{"formula": "gamma-GaSe", "sg": "R3m, rhombohedral", "case": "Ru substituting for Ga (RuGa) (site 2 of 2), 1 of 14 replaced", "xc": "r2SCAN+D3(BJ)", "lattice constant a [Å]": 3.762, "lattice constant c [Å]": 23.89, "mean distance from the doped site to its 4 nearest neighbours [Å]": 2.397, "change in volume per atom [%]": -0.508}
{"formula": "(010)-oriented MgCd3Te4 surface", "sg": "Cm, monoclinic", "case": "d_slab = 9.2 Å", "xc": "DFT (PBEsol)", "electron affinity [eV]": 3.68}
{"formula": "SrLaAuIn", "sg": "F-43m", "case": "Ca substituting for La, 1 in 8", "xc": "hybrid DFT (HSE06)", "density of states within about 0.4 eV of the Fermi level [states/eV per atom]": 0.570}
{"formula": "VNi14Ga", "sg": "P4/mmm, tetragonal", "case": "Pd substituting for Ni (Pd_Ni) (site 1 of 5), 1 of 28 replaced", "xc": "r2SCAN+rVV10", "remark": "doubtful: it includes the strain energy of another functional's geometry", "substitution energy [eV]": 0.41}
{"formula": "BaMg2AgIn", "sg": "I4mm, tetragonal", "xc": "DFT (r2SCAN)", "formation energy [eV/atom]": -0.29}
{"formula": "Mo2S2SeTe", "sg": "C2/m", "xc": "MACE-MPA-0+D3(BJ) (machine-learned potential)", "volume [Å³/atom]": 20.3}
{"formula": "Co2AuCuSn4", "sg": "P-3m1, trigonal", "xc": "TM", "remark": "doubtful: it includes the strain energy of another functional's geometry", "formation energy [eV/atom]": -0.13}
{"formula": "ScHf3Zr2", "sg": "P-62m, hexagonal", "case": "neutral Zr on the Sc site (ZrSc), 48-atom supercell, elemental reference states", "xc": "DFT (r2SCAN)", "formation energy [eV]": 0.10}
{"formula": "NiO2", "sg": "P63mc", "case": "sheet, 1 layer", "xc": "HSE06+D3", "calculated band gap [eV]": 3.14}
{"formula": "HgZn7S8", "sg": "Cm, monoclinic", "case": "neutral Hg on the Zn site (HgZn) (site 1 of 7), 32-atom supercell, elemental reference states", "xc": "DFT (r2SCAN)", "formation energy [eV]": 1.67}
{"formula": "(100)-oriented RbLiBr2 surface", "sg": "Immm, orthorhombic", "case": "d_slab = 4.3 Å", "xc": "PBEsol+D3", "remark": "doubtful: it includes the strain energy of another functional's geometry", "surface energy [J/m2]": 0.27}
{"formula": "V2FeNiSn2", "sg": "I-42d, tetragonal", "xc": "DFT (r2SCAN)", "elastic constant C13 [GPa]": 101.0, "elastic constant C33 [GPa]": 273.3, "elastic constant C44 [GPa]": 49.48, "Poisson's ratio (Hill average)": 0.332, "longitudinal speed of sound in a polycrystal [km/s]": 5.521, "transverse speed of sound in a polycrystal [km/s]": 2.772}
{"formula": "Pt3In2", "sg": "P6_3/mmc, hexagonal", "case": "Ge substituting for Pt (GePt), 1 of 24 replaced", "xc": "hybrid DFT (HSE06)", "remark": "doubtful: it includes the strain energy of another functional's geometry", "substitution energy [eV]": 1.43}
{"formula": "Pd5SnP", "sg": "P4/mmm, tetragonal", "case": "In substituting for Sn (InSn), 1 of 4 replaced", "xc": "DFT (r2SCAN)", "substitution energy [eV]": -0.42}
{"formula": "NbAlC", "sg": "P4/nmm, tetragonal", "case": "neutral Al monovacancy (VAl), 48-site supercell", "xc": "r2SCAN+D3(BJ)-ATM", "density of states within about 0.4 eV of the Fermi level [states/eV per atom]": 0.426}
{"formula": "YCoAl5", "sg": "P4/mmm, tetragonal", "case": "Ge substituting for Al (GeAl) (12-fold site), 1 of 20 replaced", "xc": "DFT (r2SCAN)", "lattice constant a [Å]": 4.173, "lattice constant c [Å]": 6.852, "mean distance from the doped site to its 12 nearest neighbours [Å]": 3.004, "change in volume per atom [%]": -0.088}
{"formula": "La2Mn2CGe2", "sg": "C2/m", "case": "(010) surface, 4.1 Å film", "xc": "HISS", "magnetic moment [μB/atom]": 1.16}
{"formula": "CdMn2Br6", "case": "sheet", "xc": "DFT (r2SCAN)", "calculated widest gap near the Fermi level [eV]": 2.893, "calculated gap between filled and empty levels [eV]": 2.893}
{"formula": "2H-NbS2", "sg": "P6_3/mmc, hexagonal", "case": "Sr substituting for Nb (SrNb), 1 of 8 replaced", "xc": "r2SCAN+D3(BJ)+SOC", "remark": "doubtful: the cells may differ in a second way, such as a distortion that only some of them made, so their differences needn't come from the stated change", "density of states within about 0.4 eV of the Fermi level [states/eV per atom]": 0.558}
{"formula": "NbFeIrAl", "sg": "F-43m, cubic", "case": "neutral Nb monovacancy (VNb), 32-atom supercell, elemental reference states", "xc": "DFT (r2SCAN)", "remark": "doubtful", "formation energy [eV]": 1.94}
{"formula": "K2CdGeO4", "sg": "I-4", "case": "(100) surface, 14.7 Å film", "xc": "hybrid DFT (HSE06)", "surface energy [J/m2]": 0.51}
{"formula": "(11-20)-oriented VMo2CrN4 surface", "sg": "P3m1, trigonal", "case": "d_slab = 6.9 Å", "xc": "DFT (r2SCAN)", "surface energy [J/m2]": 2.81}
{"formula": "Li10CuAgO8", "sg": "C2/m, monoclinic", "xc": "G0W0+BSE", "binding energy of the lowest direct exciton [eV]": 2.400}
{"formula": "Cu2Sn3", "case": "(0001) film, thickness ~8 Å, Au replacing the outermost Cu atoms", "xc": "hybrid DFT (HSE06)", "work function [eV]": 4.32}
{"formula": "Cu4Ge", "sg": "I4/m, tetragonal", "xc": "DFT (r2SCAN)", "lattice constant a [Å]": 5.729, "lattice constant c [Å]": 3.702, "density [g/cm³]": 8.931, "mean distance to the nearest neighbour [Å]": 2.531, "mean distance from Ge to its 12 nearest neighbours [Å]": 2.585}
{"formula": "Cr4InAlC2", "sg": "P-6m2", "xc": "DFT (PBEsol)", "lowest optical phonon at the zone centre (negative if imaginary) [cm⁻¹]": 80.21}
{"formula": "(100)-oriented CoCu5Al surface", "sg": "I4mm, tetragonal", "case": "d_slab = 6.5 Å", "xc": "DFT (r2SCAN)", "surface energy [J/m2]": 1.73}
{"formula": "(100)-oriented Ga5P2As2Sb surface", "sg": "C2, monoclinic", "case": "d_slab = 4.5 Å", "xc": "DFT (PBEsol)", "calculated band gap [eV]": 0.00}
{"formula": "In2CoNiSb2", "sg": "R3m", "case": "(11-20) surface, 8.7 Å film", "xc": "hybrid DFT (HSE06)", "density of states within about 0.2 eV of the Fermi level [states/eV per atom]": 0.400}
{"formula": "TaSnPtS6", "case": "neutral S monovacancy (VS) (next to 1 Pt and 2 Sn) in a sheet, 27-site supercell", "xc": "hybrid DFT (HSE06)", "remark": "doubtful", "work function [eV]": 5.31}
{"formula": "Pd4AlGaS6", "sg": "P1, triclinic", "xc": "DFT (PBEsol)", "density of states within about 0.4 eV of the Fermi level [states/eV per atom]": 0.334, "energy of mixing from Pd2GaS3 and Pd2AlS3 in the Cm structure [meV/atom]": 0.776}
{"formula": "(010)-oriented Ba2CN2I2 surface", "sg": "C2/m, monoclinic", "case": "d_slab = 7.1 Å", "xc": "r2SCAN+SOC", "calculated band gap [eV]": 3.61}